Calculated properties

orthorhombic Ra₂Ge in Pnma, orthorhombic by r2SCAN meta-GGA → nearest neighbours (Ra–Ge) 3.45 Å
tetragonal Pt₃ScLa₂Si₄ in P-4m2, tetragonal by r2SCAN meta-GGA → nearest neighbours (Pt–Si) 2.44 Å, nearest neighbours (Sc–Si) 2.67 Å, nearest neighbours (La–Si) 3.24 Å
monoclinic InRu₆Nb₅ in P2/m, monoclinic by r2SCAN meta-GGA → nearest neighbours (Nb–Ru) 2.69 Å, nearest neighbours (Ru–In) 2.77 Å
rhombohedral ThY₃Rb₃Te₈ in R-3m, rhombohedral by r2SCAN+rVV10 → nearest neighbours (Y–Te) 3.09 Å, nearest neighbours (Th–Te) 3.15 Å, nearest neighbours (Rb–Te) 3.63 Å
orthorhombic BaH₄S₃ in Pmc2₁, orthorhombic by r2SCAN+rVV10 → nearest neighbours (H–S) 1.35 Å, nearest neighbours (Ba–S) 3.20 Å
tetragonal BiRh₄Sr₂As₃ in P-4m2, tetragonal by r2SCAN meta-GGA → nearest neighbours (Rh–As) 2.44 Å, nearest neighbours (Rh–Bi) 2.65 Å, nearest neighbours (Sr–Rh) 3.32 Å
monoclinic PtLa₂Ge in P2₁/m, monoclinic by r2SCAN meta-GGA → nearest neighbours (Pt–Ge) 2.91 Å, nearest neighbours (La–Pt) 3.05 Å
monoclinic Al₃W₄Zr₂C₃ in C2/c, monoclinic by r2SCAN meta-GGA → nearest neighbours (W–C) 2.06 Å, nearest neighbours (Zr–C) 2.36 Å, nearest neighbours (Al–Al) 2.69 Å
Pd7Pt2Ga2 in Imm2 by r2SCAN meta-GGA → nearest neighbours (Pd–Ga) 2.55 Å, nearest neighbours (Pt–Ga) 2.65 Å, nearest neighbours (Pd–Pt) 2.71 Å, nearest neighbours (Pd–Pd) 2.72 Å
triclinic Pu₃BaCs₂O₁₂ in P-1, triclinic by r2SCAN+U → nearest neighbours (Pu–O) 1.78 Å, nearest neighbours (Ba–O) 2.79 Å, nearest neighbours (Cs–O) 3.00 Å
NiTc2O8 in P-3m1 by r2SCAN+U+rVV10 → nearest neighbours (Tc–O) 1.69 Å, nearest neighbours (Ni–O) 2.00 Å
tetragonal EuCmV₂O₈ in I-4m2, tetragonal by r2SCAN meta-GGA → nearest neighbours (V–O) 1.71 Å, nearest neighbours (Eu–O) 2.37 Å, nearest neighbours (Cm–O) 2.38 Å